Simulation summary

AgIn in P21/m by DFT-HSE06 => DOS within ~0.2 eV of EF 0.269 states/eV per atom, average band velocity magnitude at EF 11.90 10⁵ m/s
α-tungsten(VI) oxide in P4/nmm by DFT-r2SCAN => unit cell dimension a 5.301 Å, c 3.968 Å [experimental value: a = 5.25, c = 3.915 Å (α (tetragonal), phase stable 720 to 900 C)]
Ta6WC7 in C2/m, neutral tungsten-on-tantalum antisite (W_Ta) (site 1 of 3), 56-atom supercell, elemental reference states by DFT-HSE06 (remark: doubtful: it includes the strain energy of another functional's geometry) => defect formation enthalpy ΔHf 1.99 eV
ZrTi3N4 in I4/mmm, (100) surface, 8.6 Å film by EV93 => DOS within ~0.2 eV of EF 0.527 states/eV per atom
Mg2Au in Pnma, neutral magnesium-on-gold antisite (Mg_Au), 24-atom cell, Au-rich growth conditions by DFT-HSE06 (remark: doubtful: it includes the strain energy of another functional's geometry) => defect formation enthalpy ΔHf 2.60 eV
CaBiO3 in P21/c, (010) facet, d_slab = 12.0 Å by r2SCAN+D3(BJ) => electron affinity χ 3.44 eV
Ge7Si in P21/m, boron-for-silicon substitution (B_Si), sublattice concentration 1/4 by DFT-PBEsol => computed E_gap (HOMO-LUMO) 0.000 eV
Ni5Al, (010) slab, approx. thickness: 11 Å, orientation: {110} (parent cubic basis), substitution: Co for outermost Ni by DFT-PBEsol => E_vac − EF 4.47 eV
SrCuIn3 in I4mm by r2SCAN+SOC => computed energy gap 0.00 eV
Pd13In3 in Amm2 by DFT-r2SCAN => unit cell dimension a 8.145 Å, b-axis lattice constant 7.598 Å, c 8.144 Å
Ti3B4 in Immm, (010) facet, d_slab = 4.8 Å by DFT-r2SCAN => DOS within ~0.2 eV of EF 0.631 states/eV per atom
CsCo2S2 in I4/mmm by PBEsol+DMFT => largest screened d-shell local moment in the paramagnetic phase 0.498 μ_B, maximum short-time (τ = 0) d-shell moment 1.536 μ_B, effective mass enhancement 1.669
Fe9Se4S4 in I4/mmm by SOGGA (remark: doubtful: it includes the strain energy of another functional's geometry) => formation energy from the elements -0.34 eV per atom
copper niobate in P-1, iron-for-copper substitution (Fe_Cu), sublattice concentration 1/4 by HISS (remark: not the ground state; doubtful) => computed largest gap near EF 2.919 eV [experimental value: undoped CuNb2O6 (phase not stated): band gap 1.9 eV]
ScZrGe in P4/nmm, (001) facet, d_slab = 15.0 Å by PET-OMAD-S (machine-learned potential) => γ_surf 0.95 J/m2
Ni3InAl2 in P4/mmm, (110) facet, d_slab = 4.1 Å by GAM => E_vac − EF 4.45 eV
Li4SO3H4 in Pm by DFT-PBEsol => average high-frequency dielectric constant 2.908, isotropically averaged refractive index n(λ → ∞) 1.705
CdHgZn8Se6Te4 in C2 by r2SCANh => computed energy gap 1.51 eV
Zn2STe in I-42d by PET-MAD-S 1.6+D3(BJ) (machine-learned potential) => formation energy from the elements -0.78 eV per atom
Ca4PtAu in C2/c, (001) facet, d_slab = 8.2 Å by SevenNet-0 (machine-learned potential) => γ_surf 0.44 J/m2
Cs2PdHgCl6 in I4/mmm, rubidium-for-cesium substitution (Rb_Cs), sublattice concentration 1/6 by RS-DDH => computed largest gap near EF 3.010 eV, computed E_gap (HOMO-LUMO) 3.010 eV
Sc6Zr3SO2 in C2/m by DFT-r2SCAN => atomic volume 19.0 A^3/atom
beta-Y2Si2O7 in C2/m, Cd substituting for Si, 1 in 6 by r2SCAN+rVV10 => substitution energy E_sub 11.13 eV
ZrNbGe2Sb2 in P4mm, neutral zirconium-on-germanium antisite (Zr_Ge), 24-atom supercell, elemental reference states by DFT-r2SCAN => defect formation enthalpy ΔHf 1.81 eV